Simulation summary

NbLaPb2O6 (#12), +1% biaxial strain in the (010) plane, other dimensions held by MACE-MPA-0 (machine-learned potential) => strain-induced change in total energy 2.093 meV atom⁻¹, average in-plane stress (tensile positive) 2.034 GPa
TiPtS2Se2 (P-3m1), +3% biaxial strain in the (0001) plane, other dimensions held by rev-vdW-DF2 => strain-induced change in total energy 17.43 meV atom⁻¹, average in-plane stress (tensile positive) 4.510 GPa
wurtzite InN, -0.75% biaxial strain in the (0001) plane by PET-OMAD-S (machine-learned potential) => strain-induced change in total energy 1.255 meV atom⁻¹, average in-plane stress (tensile positive) -1.745 GPa
ordered Ga0.5Al0.5N (#156), +0.5% biaxial strain in the (0001) plane by revTPSS (remark: doubtful: it includes the strain energy of another functional's geometry) => strain-induced change in total energy -0.330 meV atom⁻¹
Ga5InN6 (#8), +1.5% biaxial strain in the (001) plane by GGA-PBEsol => strain-induced change in total energy 4.592 meV atom⁻¹, average in-plane stress (tensile positive) 4.523 GPa
Ag2H2OSe (#6), +4.5% shear strain between [010] and [100] by MACE-MPA-0 (machine-learned potential) => strain-induced change in total energy 0.552 meV atom⁻¹, shear stress τ 0.227 GPa
SnSi3O8 (C2/m), -1% uniaxial strain along [010] by PET-OMat-S (machine-learned potential) => strain-induced change in total energy 1.387 meV atom⁻¹, stress along the uniaxial loading direction (positive for tension) -4.878 GPa
ordered AlAs0.5Sb0.5 (#160), +0.75% biaxial strain in the (0001) plane by PBE+D3(BJ) => strain-induced change in total energy 1.060 meV atom⁻¹, average in-plane stress (tensile positive) 0.973 GPa
Ti3Sr2BaO9 (#123), +3% uniaxial strain along [110] by rigid-ion Morse (force field) => strain-induced change in total energy 8.069 meV atom⁻¹, stress along the uniaxial loading direction (positive for tension) 6.843 GPa
InAlN2 (P3m1), -2% biaxial strain in the (0001) plane by PET-OMAD-S (machine-learned potential) => strain-induced change in total energy 9.990 meV atom⁻¹, average in-plane stress (tensile positive) -6.376 GPa
SiGe5N8 (Pm), +0.75% biaxial strain in the (010) plane by GGA-PBEsol => strain-induced change in total energy 1.520 meV atom⁻¹, average in-plane stress (tensile positive) 3.167 GPa
As2S3, 2D sheet, +2% uniaxial strain in its plane, at right angles to a shortest lattice vector, other dimensions held by PET-MAD-S 1.6 (machine-learned potential) (remark: doubtful: it relaxed to a cell whose proportions differ from the given one's by over 8%) => strain-induced change in total energy 1.938 meV atom⁻¹, uniaxial stress (tension positive) 0.582 N/m